Simulation summary

CuAu-I Ga₀.₅Al₀.₅As, Au_Ga, ordered alloy
functional: r²SCAN
r_min(Au–As), charge state q = 0: 2.50 Å
Δr(Au) from the lattice site, q = 0: 0.09 Å
r_min(Au–As), charge state q = -1: 2.51 Å
Δr(Au) from the lattice site, q = -1: 0.05 Å
r_min(Au–As), charge state q = -2: 2.51 Å
Δr(Au) from the lattice site, q = -2: 0.06 Å